formula & symmetry & system & method & remark & result \\
\hline
amorphous Ni45Al30N25 (a-Ni45Al30N25) & - & melt-quenched, begun with parallel moments, atoms at rest & r2SCAN + Kubo-Greenwood on PBEsol geometries & the same calculation in PBEsol missed its lab check on glasses; the true value may be far higher, owing to localization; its elements have begun to separate, so it may depend on the cell's size; this functional tends to overestimate metals' moments; a learned potential made the glass & channel-resolved ρ0, spin parallel to the initial moments 660 μΩ·cm; ρ0↓ with ↓ antiparallel to the starting moments 640 μΩ·cm \\
copper (Cu) & Fm-3m & randomly placed Mo atoms on Cu sites, 5.8 per 100 lattice sites, begun with parallel moments, atoms at rest, averaged over directions & LDA + Kubo-Greenwood on PBEsol geometries & relaxed without spin & ρ0↑ (↑ = spin parallel to the starting moments) 180 μΩ·cm; spin-resolved residual resistivity for spin opposite to the starting magnetization 180 μΩ·cm \\
amorphous Co65Mo35 (a-Co65Mo35) & - & melt-quenched, begun with parallel moments, atoms at rest & LDA + Kubo-Greenwood on PBEsol geometries & the same calculation in PBEsol missed its lab check on glasses; a learned potential made the glass & channel-resolved ρ0, spin parallel to the initial moments 210 μΩ·cm; ρ0↓ with ↓ antiparallel to the starting moments 210 μΩ·cm \\
ruthenium aluminide (RuAl) & Pm-3m & randomly placed Al vacancies, 6.1 per 100 lattice sites, or 12% of the Al sites, begun with parallel moments, atoms at rest, averaged over directions & PBEsol + Kubo-Greenwood & relaxed without spin & ρ0↑ (↑ = spin parallel to the starting moments) 78 μΩ·cm; spin-resolved residual resistivity for spin opposite to the starting magnetization 78 μΩ·cm \\
amorphous Co35Ti65 (a-Co35Ti65) & - & melt-quenched, begun with parallel moments, atoms at rest & PBEsol + Kubo-Greenwood & this method missed its lab check on glasses; a learned potential made the glass & channel-resolved ρ0, spin parallel to the initial moments 320 μΩ·cm; ρ0↓ with ↓ antiparallel to the starting moments 320 μΩ·cm \\
cobalt monosilicide (CoSi) & P213 & randomly placed interstitial N atoms, 3.1 per 100 lattice sites, begun with parallel moments, atoms at rest, averaged over directions & r2SCAN + Kubo-Greenwood on PBEsol geometries & not checked against measurements; unreliable and perhaps mostly an artifact, as the method gives even the perfect crystal a sizable resistivity; the host has few or slow carriers, so it may be off severalfold; this functional tends to overestimate metals' moments & ρ0↑ (↑ = spin parallel to the starting moments) 880 μΩ·cm; spin-resolved residual resistivity for spin opposite to the starting magnetization 860 μΩ·cm \\